Calculated properties

Calculations on TcInAgCl<sub>6</sub> (space group R3, #146) with rVV10 yield a mean density of states in a window of roughly ±0.2 eV centred on E<sub>F</sub> of 0.847 states/eV per atom. Calculations on TaHfBa<sub>2</sub>O<sub>6</sub> (space group P4/mmm, #123) with DFT-PBEsol (remark: doubtful: the k-mesh, or the interpolation on it, may be too coarse) yield a mean density of states in a window of roughly ±0.2 eV centred on E<sub>F</sub> of 0.198 states/eV per atom. With DFT-r2SCAN, we obtain for Hf3TiN4 (space group Pm-3m) a mean density of states in a window of roughly ±0.2 eV centred on E<sub>F</sub> of 0.377 states/eV per atom, a Voigt–Reuss–Hill shear modulus of 179.9 GPa, a VRH Young's modulus of 447.2 GPa, an elastic stiffness c11 of 619.2 GPa, an elastic stiffness c12 of 125.6 GPa and an elastic stiffness c44 of 145.2 GPa. Calculations on AlPbGeH (space group P3m1, #156) (uniaxial strain ∥ [0001]: +3%, transverse dimensions constant) with DFT-PBEsol yield a mean density of states in a window of roughly ±0.2 eV centred on E<sub>F</sub> of 0.126 states/eV per atom, a strain energy per atom of 2.672 meV atom⁻¹ and a uniaxial stress (tension positive) of 1.485 GPa. With DFT-PBE, we obtain for Mo<sub>2</sub>W<sub>5</sub> (space group I4/mmm, #139) (biaxially strained by -1.2% in the (001) plane) a mean density of states in a window of roughly ±0.2 eV centred on E<sub>F</sub> of 0.511 states/eV per atom, a strain energy per atom of 8.194 meV atom⁻¹ and an average in-plane stress (tensile positive) of -6.651 GPa. Calculations on a sheet of Hf2VSe6 (+2.4% biaxial strain in its plane) with DFT-PBEsol yield a mean density of states in a window of roughly ±0.2 eV centred on E<sub>F</sub> of 0.548 states/eV per atom, a near-E<sub>F</sub> spin polarization of 86.68 %, a maximum local spin moment of 1.132 Bohr magnetons, a strain energy per atom of 9.964 meV atom⁻¹ and an average in-plane stress σ<sub>2D</sub> (+ tensile, − compressive) of 1.683 N/m. Calculations on 4H-gold (ε_[0001] = -1.5%, uniaxial) with RPBE (remark: doubtful: the k-mesh, or the interpolation on it, may be too coarse) yield a mean density of states in a window of roughly ±0.2 eV centred on E<sub>F</sub> of 0.293 states/eV per atom. Calculations on hcp iron (space group P6<sub>3</sub>/mmc, #194) (biaxially strained by +1% in the (0001) plane) with optB88-vdW yield a mean density of states in a window of roughly ±0.2 eV centred on E<sub>F</sub> of 1.258 states/eV per atom, a mean carrier speed at the Fermi energy of 3.614 10⁵ m/s, a strain energy per atom of 4.636 meV atom⁻¹ and an average in-plane stress (tensile positive) of 7.192 GPa. Calculations on AuCu3-type In<sub>3</sub>Sc (space group Pm-3m, #221) (ε_[111] = -2.4%, uniaxial) with DFT (LDA) yield a mean density of states in a window of roughly ±0.2 eV centred on E<sub>F</sub> of 0.502 states/eV per atom. Calculations on VTa<sub>2</sub>C<sub>3</sub> (space group P-6, #174) with r2SCAN+rVV10 yield a mean density of states in a window of roughly ±0.2 eV centred on E<sub>F</sub> of 0.421 states/eV per atom. With DFT-PBEsol, we obtain for VAu<sub>4</sub>O<sub>4</sub> (space group I-42m, #121) (uniaxial strain ∥ [001]: +3%, transverse dimensions constant) a mean density of states in a window of roughly ±0.2 eV centred on E<sub>F</sub> of 0.375 states/eV per atom, a strain energy per atom of 4.739 meV atom⁻¹ and a uniaxial stress (tension positive) of 3.710 GPa. With DFT-PBEsol, we obtain for epsilon-tantalum nitride (space group P-62m, #189) (biaxially strained by -3% in the (0001) plane) (remark: doubtful) a mean density of states in a window of roughly ±0.2 eV centred on E<sub>F</sub> of 0.096 states/eV per atom. Calculations on WHf<sub>4</sub>Si<sub>5</sub> (space group R-3m, #166) (at 6 GPa) with DFT-PBEsol yield a mean density of states in a window of roughly ±0.2 eV centred on E<sub>F</sub> of 0.314 states/eV per atom. Calculations on a free-standing 2D crystal of titanium diselenide (biaxially strained in plane by -1.2%) with GFN1-xTB (tight binding) yield a mean density of states in a window of roughly ±0.2 eV centred on E<sub>F</sub> of 0.549 states/eV per atom, a strain energy per atom of 1.321 meV atom⁻¹ and an average in-plane stress σ<sub>2D</sub> (+ tensile, − compressive) of -0.474 N/m. Calculations on tungsten mononitride (space group P6<sub>3</sub>/mmc, #194) (biaxially strained by +3% in the (0001) plane) with DFT-PBE yield a mean density of states in a window of roughly ±0.2 eV centred on E<sub>F</sub> of 0.352 states/eV per atom, a strain energy per atom of 38.97 meV atom⁻¹ and an average in-plane stress (tensile positive) of 19.72 GPa. With DFT-r2SCAN, we obtain for CsCl-type RhZr (remark: doubtful) a mean density of states in a window of roughly ±0.2 eV centred on E<sub>F</sub> of 1.003 states/eV per atom and a mean carrier speed at the Fermi energy of 4.988 10⁵ m/s. Calculations on AgAs2GaZn (space group #10) with DFT-PBEsol yield a mean density of states in a window of roughly ±0.2 eV centred on E<sub>F</sub> of 0.340 states/eV per atom. Calculations on ZrTiS<sub>3</sub>O (space group Amm2, #38) with DFT-r2SCAN (remark: doubtful) yield a mean density of states in a window of roughly ±0.2 eV centred on E<sub>F</sub> of 0.057 states/eV per atom. With DFT-PBE, we obtain for NbN (space group P63mc) a mean density of states in a window of roughly ±0.2 eV centred on E<sub>F</sub> of 0.290 states/eV per atom and a mean carrier speed at the Fermi energy of 3.442 10⁵ m/s. Calculations on HfVO4 (space group P4/mmm) with DFT-PBEsol yield a mean density of states in a window of roughly ±0.2 eV centred on E<sub>F</sub> of 0.364 states/eV per atom, a near-E<sub>F</sub> spin polarization of 100 % and a maximum local spin moment of 1.078 Bohr magnetons. Calculations on Si<sub>7</sub>C (space group P-43m, #215) with PW91 yield a mean density of states in a window of roughly ±0.2 eV centred on E<sub>F</sub> of 0.048 states/eV per atom. Calculations on a free-standing 2D crystal of SnNbSSe<sub>3</sub> with revPBE yield a mean density of states in a window of roughly ±0.2 eV centred on E<sub>F</sub> of 0.410 states/eV per atom. Calculations on Ti2HfCN2 (space group P3m1) with WC yield a mean density of states in a window of roughly ±0.2 eV centred on E<sub>F</sub> of 0.356 states/eV per atom. Calculations on Al<sub>2</sub>B<sub>2</sub>N<sub>3</sub>Sb (space group P3m1, #156) (at 10 GPa) with DFT-PBEsol yield a mean density of states in a window of roughly ±0.2 eV centred on E<sub>F</sub> of 0.167 states/eV per atom.